Simulation summary

| Compound | Symmetry | System | Functional | Vacuum work function [eV] |
|---|---|---|---|---|
| Al$_2$Pt$_5$O$_4$ | R$\bar{3}$m, no. 166 | (01$\bar{1}$2) surface plane | r2SCAN | 5.19 |
| TiNiTe$_2$ | P$\bar{3}$m1, no. 164 | (10$\bar{1}$1) surface plane | r2SCAN | 4.49 |
| Ga$_3$WTa$_4$C | P6$_3$22, no. 182 | (21$\bar{3}$0) surface plane | r2SCAN | 4.70 |
| Sc$_2$SiBSe | P6$_3$/mmc, no. 194 | (0001) surface plane | r2SCAN | 5.14 |
| Al$_2$RuNi | Fm$\bar{3}$m, no. 225 | (210) surface plane, no spin | r2SCAN | 4.33 |
| BiNd$_2$O$_2$ | I4/mmm, no. 139 | (103) surface plane | PBEsol | 3.42 |
| AlCrSi | I4mm, no. 107 | (110) surface plane | r2SCAN | 4.53 |
| Sc2ZnAl | Fm-3m | (331) surface | r²SCAN+rVV10 | 3.74 |
| SbBr4 | P-43m | (100) surface | r²SCAN+rVV10 | 6.05 |
| BiIn2GaO5 | P-6m2 | (0001) surface | r2SCAN | 3.45 |
| Ru$_7$TiO$_{16}$ | Immm, no. 71 | (100) surface plane | r2SCAN | 5.77 |
| SnSc$_2$SbTe$_2$ | P$\bar{4}$m2, no. 115 | (111) surface plane | r²SCAN+rVV10 | 4.03 |
| In7Si2O8 | Fm-3m | (111) surface | PBEsol | 4.33 |
| CuZrHf | Fmmm, no. 69 | (311) surface plane | r2SCAN | 4.04 |
| ordered TaGe$_{0.5}$Si$_{1.5}$ | P4mm, no. 99 | (110) surface plane | r2SCAN | 4.39 |
| Ta2VRe2 | I4/mmm | (107) surface | r2SCAN | 4.53 |
| CoFe$_5$B$_2$ | Pmmm, no. 47 | (111) surface plane | r2SCAN | 4.96 |
| type-I clathrate Cu$_3$Ba$_4$Si$_{20}$ | - | (110) surface plane | r2SCAN | 3.78 |
| HfBa$_6$Te$_4$S$_6$ | P$\bar{3}$, no. 147 | (10$\bar{1}$0) surface plane | r²SCAN+rVV10 | 3.72 |
| SnSb$_2$ | P$\bar{3}$m1, no. 164 | (01$\bar{1}$2) surface plane | r²SCAN+rVV10 | 4.50 |
| FeMn$_5$As$_4$ | C2/m, no. 12 | (10$\bar{1}$) surface plane | r2SCAN | 4.62 |
| Ta$_3$N | R$\bar{3}$c, no. 167 | (10$\bar{1}$1) surface plane | r2SCAN | 3.61 |
| W$_3$Ge | Pm$\bar{3}$n, no. 223 | (221) surface plane | r2SCAN | 4.32 |
| BeBaSi | P6$_3$/mmc, no. 194 | (11$\bar{2}$4) surface plane | r2SCAN | 2.79 |